Compound & System & Functional & Remark & Energy relative to the mean of the two neighbouring charge states (positive if this form is never stable) [eV] \\
\hline
amorphous In-Zn oxide (In:Zn = 5:1) & O vacancy (charge +1; the missing O was bonded to 1 In and 2 Zn; nearest metals Zn at 1.8 Å, In at 2.0 Å, Zn at 2.3 Å, In at 3.1 Å and In at 3.6 Å) & DFT-HSE06 & not checked against measurements; a learned potential made the glass; it may ionize in a larger cell & 0.74 \\
a-GaZnO (Ga:Zn = 1:5) & O vacancy holding two H (charge +1; as two H on metals; the missing O was bonded to 2 Ga and 1 Zn; nearest metals Ga at 1.7 Å, Zn at 1.8 Å, Ga at 2.9 Å, Zn at 3.5 Å and Zn at 3.5 Å) & DFT-HSE06 & not checked against measurements; a learned potential made the glass & 1.73 \\